Calculated properties

Q: What does r²SCAN give for Ca4MgAg [P4/mmm]?
A: The mean Bader charge on calcium atoms is 1.10 e, the mean Bader charge on magnesium atoms is -2.29 e and the mean Bader charge on silver atoms is -2.11 e.

Q: What does r2SCAN+U+rVV10 give for C6H13Cl2Fe2NO11 [Cc]?
A: The mean Bader charge on nitrogen atoms is -1.15 e, the mean Bader charge on hydrogen atoms is 0.37 e, the mean Bader charge on iron atoms is 1.92 e, the mean Bader charge on carbon atoms is 1.21 e, the mean Bader charge on oxygen atoms is -1.23 e and the mean Bader charge on chlorine atoms is -0.65 e.

Task: estimate the r²SCAN result for CaBi2O9P2 [Pnma].
Answer: mean Bader charge on calcium atoms 1.69 e, mean Bader charge on bismuth atoms 2.05 e, mean Bader charge on phosphorus atoms 3.86 e and mean Bader charge on oxygen atoms -1.50 e

Task: estimate the r²SCAN result for La2Au3Ga2 [Cmcm].
Answer: mean Bader charge on lanthanum atoms 1.59 e, mean Bader charge on gold atoms -1.17 e and mean Bader charge on gallium atoms 0.16 e

Task: estimate the r²SCAN result for BiAu5Ag6 [Cmmm].
Answer: mean Bader charge on silver atoms 0.17 e, mean Bader charge on gold atoms -0.28 e and mean Bader charge on bismuth atoms 0.41 e

Task: estimate the r2SCAN+rVV10 result for Mo3WTe2Se2S4 [P3m1].
Answer: mean Bader charge on tungsten atoms 1.49 e, mean Bader charge on molybdenum atoms 0.99 e, mean Bader charge on tellurium atoms -0.26 e, mean Bader charge on selenium atoms -0.52 e and mean Bader charge on sulfur atoms -0.73 e

Q: What does r2SCAN+U give for VSn2TlF8 [P-1]?
A: The mean Bader charge on thallium atoms is 0.83 e, the mean Bader charge on tin atoms is 1.64 e, the mean Bader charge on vanadium atoms is 2.13 e and the mean Bader charge on fluorine atoms is -0.78 e.

Q: What does r2SCAN+rVV10 give for Ho4Te3S4 [C2/m]?
A: The mean Bader charge on holmium atoms is 1.91 e, the mean Bader charge on tellurium atoms is -0.81 e and the mean Bader charge on sulfur atoms is -1.30 e.

Task: estimate the r2SCAN+U result for VSrBaF6 [P-31c].
Answer: mean Bader charge on barium atoms 1.75 e, mean Bader charge on strontium atoms 1.71 e, mean Bader charge on vanadium atoms 1.61 e and mean Bader charge on fluorine atoms -0.84 e

Q: What does r²SCAN give for Zr8NS2 [C2/m]?
A: The mean Bader charge on zirconium atoms is 0.67 e, the mean Bader charge on nitrogen atoms is -1.96 e and the mean Bader charge on sulfur atoms is -1.68 e.

Q: What does r²SCAN give for Pd8Mn2P [Immm]?
A: The mean Bader charge on manganese atoms is 0.95 e, the mean Bader charge on palladium atoms is -0.26 e and the mean Bader charge on phosphorus atoms is 0.18 e.

Q: What does r²SCAN give for Al11RhLa [C2/m]?
A: The mean Bader charge on lanthanum atoms is 1.28 e, the mean Bader charge on rhodium atoms is -3.78 e and the mean Bader charge on aluminum atoms is 0.23 e.

Task: estimate the r2SCAN+rVV10 result for AgSnP2Se6 [C2].
Answer: mean Bader charge on silver atoms 0.37 e, mean Bader charge on tin atoms 1.08 e, mean Bader charge on phosphorus atoms 0.43 e and mean Bader charge on selenium atoms -0.38 e

Task: estimate the r²SCAN result for Zn3Mg3Ca2Ge3 [P-62m].
Answer: mean Bader charge on calcium atoms 1.40 e, mean Bader charge on magnesium atoms 1.53 e, mean Bader charge on zinc atoms -0.57 e and mean Bader charge on germanium atoms -1.89 e

Task: estimate the r²SCAN result for Mg2PtAu [P4/mmm].
Answer: mean Bader charge on magnesium atoms 1.62 e, mean Bader charge on platinum atoms -1.83 e and mean Bader charge on gold atoms -1.42 e

Q: What does r²SCAN give for BiRhMg2 [P4/mmm]?
A: The mean Bader charge on magnesium atoms is 1.54 e, the mean Bader charge on rhodium atoms is -2.32 e and the mean Bader charge on bismuth atoms is -0.76 e.